Ga4CdZnO8 in F-43m, #216 was studied in TPSS (remark: doubtful: it includes the strain energy of another functional's geometry), where its ΔE_mix vs. Fd-3m CdGa2O4 and Fd-3m ZnGa2O4 equals 14.19 meV/atom.